First-principles data

Task: estimate the r2SCAN+rVV10//rev-vdW-DF2 result for *N2H4 → *NH2NH + *H on Ru(0001) predosed with oxygen to 11.8 atoms nm⁻² (surface cell area 1.02 nm²) (remark: the same calculation in rev-vdW-DF2 missed its lab check on clean surfaces' barriers).
Answer: transition-state energy relative to the adsorbed reactant 1.62 eV, reverse activation barrier from the separately adsorbed products 1.68 eV and change in transition-state energy from the clean surface, with both energies relative to the gas 0.94 eV

Task: estimate the optB88-vdW//rev-vdW-DF2 result for the elementary step N2* → 2N* on Rh(111) with a Cl precoverage of 7.0 × 10¹⁴ atoms/cm² (in-plane cell area 1.01 nm²) (remark: the same calculation in rev-vdW-DF2 missed its lab check on clean surfaces' barriers; the layer rearranges into a higher form than its reference, and a lower one may exist).
Answer: transition-state energy relative to the adsorbed reactant 3.36 eV, reverse activation barrier from the separately adsorbed products 2.09 eV and transition-state energy relative to the gas-phase reactant 3.21 eV

Task: estimate the rev-vdW-DF2 result for the reaction Al(acac)(CH3)* → Al(CH3)* + acac* on Mo(321) (acac: acetylacetonate) (remark: this method missed its lab check).
Answer: transition-state energy relative to the adsorbed reactant 1.06 eV

Task: estimate the optB88-vdW//rev-vdW-DF2 result for the reaction CH3NH* → CH3* + NH* on Sc/Si-terminated ScSi(010) (axes c < a < b) (remark: the same calculation in rev-vdW-DF2 missed its lab check).
Answer: transition-state energy relative to the adsorbed reactant 1.82 eV

Task: estimate the r2SCAN+rVV10//rev-vdW-DF2 result for the elementary step SiClF3* → SiF3* + Cl* on Si-terminated MoSi2(10-11) (hexagonal phase) (remark: the same calculation in rev-vdW-DF2 missed its lab check).
Answer: transition-state energy relative to the adsorbed reactant 0.80 eV and transition-state energy relative to the gas-phase reactant 0.49 eV

Task: estimate the RPBE//rev-vdW-DF2 result for CHCCHCHC* dissociation into CCHCHC* and CH* on the Al-terminated θ-CuAl2(001) surface (remark: the surface itself rearranges).
Answer: transition-state energy relative to the adsorbed reactant 1.75 eV

Q: What does optB88-vdW//rev-vdW-DF2 give for *Mo(NH2)F3 → *Mo(HF)(NH)F2 on β-Mo2N(001) (Mo/N termination) (remark: the same calculation in rev-vdW-DF2 missed its lab check; only an estimate, as no saddle converged)?
A: The transition-state energy relative to the adsorbed reactant is 2.24 eV.